Calculated properties

1. RbNaSe (100) (#129), t_film = 12.0 Å: r2SCAN surface energy σ 0.39 J/m²